Calculated properties

- interstitial Si in amorphous Ru₇₀Ta₃₀, optimized from starting points in the largest free-volume pockets, avg. over sites: RPBE on r²SCAN geometries (remark: the same calculation in r2SCAN missed its lab check; a learned potential made the glass; other atoms move most in some hops; single hops understate the barrier to diffusion) min Em (single hop) 1.04 eV
- an extra Ag atom in amorphous TiN, relaxed from the largest voids, mean over sites: DFT-r2SCAN (remark: this method missed its lab check; a learned potential made the glass; the glass settled further at some sites; other atoms move most in some hops; single hops understate the barrier to diffusion) min Em (single hop) 1.83 eV, E_sol at the saddle point of the easiest hop, referenced to bulk Ag 3.80 eV
- interstitial Sn in amorphous Ta₅₀Si₂₀N₃₀, optimized from starting points in the largest free-volume pockets, avg. over sites: RPBE on r²SCAN geometries (remark: the same calculation in r2SCAN missed its lab check; a learned potential made the glass; single hops understate the barrier to diffusion) min Em (single hop) 1.68 eV, E_sol at the saddle point of the easiest hop, referenced to bulk Sn 3.46 eV
- interstitial Mg in amorphous W₂N, optimized from starting points in the largest free-volume pockets, avg. over sites: RPBE on r²SCAN geometries (remark: the same calculation in r2SCAN missed its lab check; a learned potential made the glass; the glass settled further at some sites; single hops understate the barrier to diffusion) min Em (single hop) 1.62 eV, E_sol at the saddle point of the easiest hop, referenced to bulk Mg 1.58 eV